Task: estimate the RPBE//rev-vdW-DF2 result for the reaction MoOCl* → MoCl* + O* on Mo(321) (remark: this method puts whole depositions too far uphill).
Answer: ΔE_r (each adsorbed species calculated separately) -0.18 eV

Q: What does RPBE//rev-vdW-DF2 give for the reaction between adsorbed NH3 and one oxygen adatom yielding surface-bound NH2 and OH on the Si-terminated (011) face of IrSi (axes chosen so that b < a < c) (remark: not checked against measurements)?
A: The ΔE_r (each adsorbed species calculated separately) is -1.19 eV.

Q: What does HSE06-D3(BJ)//r²SCAN+rVV10 give for the reaction C2H5O* + H2 → EtOH + H* at a full inhibitor layer of ethanol (bound by EtOH + OH* → C2H5O* + H2O; 3.4 per nm²) on a-SiO2 with a surface OH coverage of 4.1 per nm² (1.45 nm² supercell) (remark: r2SCAN+rVV10 missed its lab check on layers' densities and losses; one patch of a glass that a learned potential made; the slab has a lower form)?
A: The reaction energy to the adsorbed products, relative to the separated reactants is 0.75 eV, the E(separated products) − E(separated reactants) is 1.21 eV and the by-product desorption energy is 0.46 eV.

Task: estimate the r²SCAN+rVV10//rev-vdW-DF2 result for the reaction Mo(N(CH3)2)2* → Mo(N(CH3)2)* + N(CH3)2* on Si-terminated Mo3Si(110) (remark: this method puts whole depositions too far uphill).
Answer: ΔE_r (each adsorbed species calculated separately) 0.38 eV

Task: estimate the rev-vdW-DF2 on r²SCAN+rVV10 geometries result for the reaction Si-O + H2O → Si-OH + H-O of one molecule with one Si-O bond in amorphous HfSiO4 network (site selected for a low-lying product state, Si–O distance 1.68 Å, first shell of 4 O for the attacked Si and 2 Si for the leaving O, Si–O–Si = 130°) (remark: the same calculation in r2SCAN+rVV10 missed its lab check on reaction energies; a learned potential made the glass; other bonds change too; the search is unsure in glasses with a metal).
Answer: ΔE_rxn (vs. free molecule + empty glass, negative = favourable) -0.80 eV

Task: estimate the rev-vdW-DF2 result for *Al(CH3CH(CH2)CH3)3Cl + *TaCl4 → *Al(CH3CH(CH2)CH3)2Cl + *Ta(CH3CH(CH2)CH3)Cl4 over Al3Ta(110) (Al-terminated) (remark: this method puts whole depositions too far uphill; the program warned about an electronic state; a pose with a barely broken bond is lower).
Answer: ΔE_r (each adsorbed species calculated separately) 0.49 eV

Task: estimate the rev-vdW-DF2 result for OSiO* → SiO* + O* on Ru(10-15) (remark: not checked against measurements).
Answer: ΔE_r (each adsorbed species calculated separately) -0.31 eV

Q: What does RPBE//rev-vdW-DF2 give for the reaction CH3CH2CHC* → CH3CHCHC* + H* on Si-terminated ZrSi2(021) (axes c < a < b) (remark: not checked against measurements)?
A: The ΔE_r (each adsorbed species calculated separately) is -0.14 eV.

Task: estimate the rev-vdW-DF2 result for HN(CH3)2* → N(CH3)2* + H* on Ir(111) (remark: not checked against measurements).
Answer: ΔE_r (each adsorbed species calculated separately) 0.33 eV

Task: estimate the optB88-vdW//rev-vdW-DF2 result for decomposition of adsorbed Al(CH3)3Cl to adsorbed Al(CH3)2Cl and adsorbed CH3 on Al/Ni-terminated NiAl(110) (remark: this method puts whole depositions too far uphill).
Answer: ΔE_r (each adsorbed species calculated separately) -0.41 eV

Q: What does r²SCAN+rVV10 give for the etch step (*Ge)SiCl3 + *Ge-Cl → *Ge-*Ge + SiCl4(g) (SiCl4 leaving, with a neighbour's Cl; once the site has reacted with 2 Cl2; Ge in place of three of the site's Si neighbours) on dimer-reconstructed Si(100)-(2×1) surface with each dimer atom capped by one Cl (1.18 nm² surface cell) (remark: this method missed its lab check on desorption; includes the strain of a crowded layer; other bonds change too)?
A: The ΔE_rxn (to separated products) is -1.00 eV.

Task: estimate the optB88-vdW//rev-vdW-DF2 result for SiH2F_ad → SiHF_ad + H_ad on δ-Ni2Si (100) (Ni-terminated, axes b < a < c) (remark: not checked against measurements).
Answer: ΔE_r (each adsorbed species calculated separately) 0.34 eV

Q: What does rev-vdW-DF2 give for Co adatom formation via Co(CH3C(O)CHC(CH2)O)* → Co* + CH3C(O)CHC(CH2)O* on the Si-terminated (111) face of CoSi2 (remark: this method puts whole depositions too far uphill)?
A: The ΔE_r (each adsorbed species calculated separately) is -0.26 eV.

Task: estimate the RPBE//rev-vdW-DF2 result for the reaction Al(N(CH3)2)(iPr-amd)* → Al(iPr-amd)* + N(CH3)2* on Al-terminated θ-CuAl2(001) (iPr-amd: N,N'-diisopropylacetamidinate) (remark: this method puts whole depositions too far uphill).
Answer: ΔE_r (each adsorbed species calculated separately) 1.04 eV

Q: What does RPBE//rev-vdW-DF2 give for CHCHC* → CHC* + CH* on Co(0001) (remark: not checked against measurements)?
A: The ΔE_r (each adsorbed species calculated separately) is -0.01 eV.

Q: What does RPBE//r²SCAN+rVV10 give for the reaction Al (adatom) + In (top layer) → Al (top layer) + In (adatom) (an adatom's exchange into the top layer) on clean InP(110) surface (1.47 nm² surface cell) (remark: not checked against measurements)?
A: The Δ_rE is -0.98 eV and the ΔE to the best-site product found is -1.06 eV.

Q: What does rev-vdW-DF2 on r²SCAN+rVV10 geometries give for the reaction Si-Si + HF → Si-F + H-Si of one molecule with one Si-Si bond in hydrogenated a-SiC containing 42 atom % H (Si40C44H60 supercell) (avg. over 3 typical bond sites) (remark: the same calculation in r2SCAN+rVV10 missed its lab check on reaction energies; the glass is a bond-switching model; many such bonds gave no path; at some sites the attacked bond doesn't fully break)?
A: The ΔE_rxn (vs. free molecule + empty glass, negative = favourable) is 0.08 eV.

Q: What does RPBE//rev-vdW-DF2 give for the reaction Al(CH3CH(CH2)CH3)Cl2* → AlCl2* + CH3CH(CH2)CH3* on Al/Sc-terminated Al3Sc(111) (remark: this method puts whole depositions too far uphill)?
A: The ΔE_r (each adsorbed species calculated separately) is 0.23 eV.

Q: What does r²SCAN+rVV10//rev-vdW-DF2 give for CH3CH2I* → C2H5* + I* on Ni(111) (remark: not checked against measurements)?
A: The ΔE_r (each adsorbed species calculated separately) is -1.47 eV.

Q: What does optB88-vdW//rev-vdW-DF2 give for NH2NH(a) → NHNH(a) + H(a) on the Rh(111) surface with a preadsorbed fluorine density of 11.9 atoms/nm² (surface cell area 1.01 nm²) (remark: not checked against measurements)?
A: The ΔE_r (each adsorbed species calculated separately) is 1.33 eV.

Q: What does optB88-vdW//rev-vdW-DF2 give for the elementary step CH3C(C)CH3* + O* → CH3C(C)CH2* + OH* on W(110) (remark: not checked against measurements)?
A: The ΔE_r (each adsorbed species calculated separately) is 0.70 eV.

Q: What does RPBE//rev-vdW-DF2 give for Br loss from adsorbed Mo(NH3)Br4 to give Mo(NH3)Br3* and Br* on β-Mo2N(001) with Mo/N termination (remark: this method puts whole depositions too far uphill)?
A: The ΔE_r (each adsorbed species calculated separately) is -0.03 eV.

Q: What does RPBE//rev-vdW-DF2 give for the reaction Me-amd* → CH3NC(CH3)NCH2* + H* on Al/Rh-terminated RhAl(110) (Me-amd: N,N'-dimethylacetamidinate) (remark: not checked against measurements)?
A: The ΔE_r (each adsorbed species calculated separately) is 0.13 eV.

Q: What does rev-vdW-DF2 give for the decomposition of SiCl2I2* into SiClI2* and Cl* over the Mo/Si-terminated (110) facet of MoSi2 in its tetragonal phase (remark: not checked against measurements)?
A: The ΔE_r (each adsorbed species calculated separately) is -0.74 eV.

Task: estimate the RPBE//rev-vdW-DF2 result for the TiSi2(131) surface step SiBrI2(ad) → SiBrI(ad) + I(ad) (Strukturbericht C54, Si/Ti-terminated, cell edges a < b < c) (remark: not checked against measurements; a bond is so stretched that an adsorbate may be little more than its pieces).
Answer: ΔE_r (each adsorbed species calculated separately) -1.17 eV

Q: What does rev-vdW-DF2 give for the reaction Rh(PF3)2* → Rh(PF3)* + PF3* on Si-terminated MnP-type RhSi(011) (axes b < a < c) (remark: this method puts whole depositions too far uphill)?
A: The ΔE_r (each adsorbed species calculated separately) is 0.59 eV.

Q: What does r²SCAN+rVV10//rev-vdW-DF2 give for the reaction Ti(NH2)Cl2* → Ti(NH2)Cl* + Cl* on N/Ti-terminated TiN(100) (remark: this method puts whole depositions too far uphill)?
A: The ΔE_r (each adsorbed species calculated separately) is 0.55 eV.

Q: What does rev-vdW-DF2//r²SCAN+rVV10 give for the etch step *AlCl2 + Cl2(g) → *AlCl2-Cl + Cl (on 1 Al and 1 N) (Cl2 splitting its Cl-Cl bond; once the site has reacted with 2 Cl2) on unpassivated AlN(10-10) surface (0.93 nm² surface cell) (remark: not checked against measurements; other bonds change too; the product is barely a minimum; the product isn't quite the equation's)?
A: The E(product) − E(separated reactants) is -2.95 eV.

Task: estimate the RPBE//rev-vdW-DF2 result for the reaction Cu(dmap)* → Cu(CH3N(CH3)CH2C(CH3)O)* + H* on Cu(111) (dmap: 1-dimethylamino-2-propoxide) (remark: this method puts whole depositions too far uphill).
Answer: ΔE_r (each adsorbed species calculated separately) -0.01 eV

Task: estimate the r²SCAN+rVV10 result for the reaction C6H11* + H2 → C6H12 + H* at a full inhibitor layer of 3-hexyne (bound by hexyne + H* → C6H11*; 2.8 per nm²) on Cu2O(100) with 5.6 bridging OH per nm² (a model of copper's native oxide) (1.43 nm² cell) (remark: this method missed its lab check on layers' densities and losses).
Answer: E(separated products) − E(separated reactants) -0.18 eV

Task: estimate the optB88-vdW//rev-vdW-DF2 result for loss of one H atom from adsorbed C2H5 to the surface, forming CH3CH* and H*, on Al-terminated RuAl(100) (remark: not checked against measurements).
Answer: ΔE_r (each adsorbed species calculated separately) 0.76 eV

Q: What does RPBE//rev-vdW-DF2 give for the surface reaction AlFI_ads → AlI_ads + F_ads on IrAl(110), Al/Ir termination (remark: this method puts whole depositions too far uphill)?
A: The ΔE_r (each adsorbed species calculated separately) is 0.66 eV.